{"compound": "Ga-doped Si with a dopant concentration of 4×10¹⁴/cm³ and +0.45% strain", "method": "effective-mass theory with HSE06 parameters and dopant level", "binding energy Eb [meV]": 44.1}
{"compound": "B-doped Si (5×10¹⁶ cm⁻³) under a strain of +0.6%", "method": "VASP (r2SCAN)", "binding energy Eb [meV]": 32.7, "r.m.s. radius [nm]": 3.18, "impurity freeze-out temperature [K]": 129}